Formula	Space group	Case	Method	Remark	Result
B-ditantalum pentoxide	-	point defect Hᵢ	hybrid DFT (HSE06)	-	closest hydrogen–oxygen distance, charge state +1 0.98 Å; closest hydrogen–oxygen distance, charge state 0 0.98 Å; closest hydrogen–tantalum distance, charge state -1 1.85 Å
trigonal yttrium oxide fluoride	-	point defect H_F	DD-RSH-CAM	-	closest hydrogen–oxygen distance, charge state +2 0.95 Å; displacement of H from the lattice site in charge state +2 2.01 Å; closest hydrogen–yttrium distance, charge state 0 2.40 Å; displacement of H from the lattice site in charge state 0 0.06 Å; closest hydrogen–yttrium distance, charge state -1 2.35 Å; displacement of H from the lattice site in charge state -1 0.04 Å
hexagonal lanthanum sesquioxide	No. 164	point defect Hᵢ	hybrid DFT (HSE06)	this charge state isn't settled	closest hydrogen–oxygen distance, charge state +1 0.97 Å; closest hydrogen–oxygen distance, charge state -1 2.56 Å